Task: estimate the DFT-HSE06 result for oxygen interstitial near the interface between monoclinic ZrO2(001) and amorphous SiO2 (2.4 Å into the monoclinic ZrO2 from interface 1, bonded to 1 O at charge +2, bonded to 1 Si + 1 Zr at charge -2) (remark: one site in one model; shallow levels aren't counted; includes a wider rearrangement of the stack; the defect moves or rebonds away from this site; its depth differs with its charge).
Answer: stable charge state (EF at VBM of monoclinic ZrO2) 2 e and equilibrium charge state q for EF at the monoclinic ZrO2 CBM -2 e